Calculated properties

TaAs(110) surface (space group I4₁md, No. 109), 6.1 Å film by HSE06 -> ionisation energy 4.21 eV
SiC(11-20) surface (space group P6₃/mmc, No. 194), 4.3 Å film by PBE -> E_vac − EF 5.63 eV; vs measured: SiC (phase not stated): work function = 4.4 eV
ZrTiSi₂Ge₂ (space group P2, No. 3) by PBEsol -> E_f -0.59 eV atom⁻¹
CrP(11-20) surface (space group P6₃/mmc, No. 194), 9.1 Å film by SevenNet-l3i5 (machine-learned potential) -> surface energy 1.21 J/m2